We ran DFT (PBEsol) on O-deficient orthorhombic Pca2_1 ZrO<sub>2</sub> with uncompensated vacancies on 1.56% of the O sites ((111)-oriented film under -2% in-plane biaxial strain, Zr<sub>32</sub>O<sub>63</sub> cell, homogeneous polarization reversal in which the polar layers become spacers and the spacers become polar) (remark: the same calculation in r2SCAN+rVV10 missed its lab check; real films switch at far lower fields) and found that its forward intrinsic coercive field (maximum-slope estimate from the switching path) is 8.3 MV/cm and its intrinsic coercive field from the maximum slope of the switching path, backward is 7.0 MV/cm. When a free-standing (0001) slab, 1.08 nm thick, of osmium (space group P6<sub>3</sub>/mmc, #194) (5 atomic planes, ordered array of 7.7 O adatoms per nm² on the upper surface, at 300 K, current flow in the [11-20] direction) is calculated with PBEsol on rescaled r2SCAN geometries (remark: not checked against measurements), the ballistic conductance per unit width is 14.8 G₀/nm, the specific ballistic conductance G<sub>b</sub>/A is 1.06 ×10¹⁵ S/m², the Sharvin conductance per unit area relative to the bulk value is 0.895, the conductivity ratio σ/σ<sub>bulk</sub> assuming equal, constant relaxation times is 0.620 and the ballistic conductance normalized to the clean-film value in the same crystallographic direction is 0.667. When an O atom (bonded to 1 In and 2 Ga; 3.00 Å from the defect) at an O vacancy with one H 4.3 Å away (charge -1; as H on metal; the missing O was bonded to 1 In and 2 Ga; the metals nearest to the vacant site are Ga at 1.6 Å, Ga at 1.7 Å, In at 1.8 Å, Ga at 2.7 Å and Ga at 4.2 Å) in amorphous In-Ga oxide (In:Ga = 1:1) is calculated with DFT (r2SCAN) (remark: such values missed their lab check; a learned potential made the glass; metals trap two of the electrons, and in HSE06 such forms are almost never as stable as charge +1), the nuclear quadrupole coupling constant C_Q of ¹⁷O is 4.69 MHz and the quadrupolar asymmetry is 0.55. We ran hybrid DFT (HSE06) on a nearest-neighbor Y<sub>Hf</sub>–H<sub>i</sub> pair in zircon-type hafnium(IV) silicate (ground-state configuration in each charge state) (remark: the pair may not be bound; not checked against measurements) and found that its thermodynamic transition level ε(0/-2) relative to the valence band maximum at a hydrostatic volumetric strain of -1.5% is 5.169 eV, its thermodynamic transition level ε(0/-2) relative to the valence band maximum at a hydrostatic volumetric strain of +1.5% is 5.114 eV, its (0/-2) charge transition level above the VBM at -2% biaxial strain in the (001) plane is 5.115 eV, its (0/-2) charge transition level above the VBM at +2% biaxial strain in the (001) plane is 5.149 eV, its defect level E(0/-2) − E<sub>v</sub> in the most stable orientation, uniaxially stressed along [100] to -1% strain is 5.133 eV and its defect level E(0/-2) − E<sub>v</sub> in the most stable orientation, uniaxially stressed along [100] to +1% strain is 5.144 eV.